Ba<sub>2</sub>Cl<sub>6</sub>Mg [P-62m] was studied in PBE0-1/3+SOC, where its calculated energy band gap equals 6.2 eV. Within vdW-DF-cx, RbK4AuP2 [R-3m] is found to have a conduction-band effective mass of 0.26 m₀. LaNiSi<sub>2</sub> [R3m] was studied in PBEsol+DMFT, where its maximum dynamically screened moment of a d shell in the paramagnetic state equals 0.014 Bohr magnetons, its largest unscreened (instantaneous) d-shell local moment equals 0.966 Bohr magnetons and its mass enhancement factor equals 1.030. Within HSE06 hybrid DFT, ordered Ba<sub>0.25</sub>Sr<sub>0.75</sub>HP [Imm2] is found to have a wavenumber of the lowest-lying optical phonon at the Brillouin zone centre (negative if imaginary) of -317.8 cm^-1.